Within PBEsol on HSE06 geometries, Mn on B's site in BN [F-43m] (charge +2, spin 1, about Td symmetry, nucleus: B with 4 N at 1.55 to 1.56 Å, 5.13 Å from the atom with the most spin, mean of 12 alike) is found to have an isotropic ¹¹B hyperfine coupling constant of 0.33 MHz, an A_dip(¹¹B) (A∥ = A_iso + 2A_dip) of 0.17 MHz, a nuclear quadrupole coupling constant of ¹¹B of 0.18 MHz and an integrated spin magnetization in the atom's Voronoi volume of 0.001 electrons.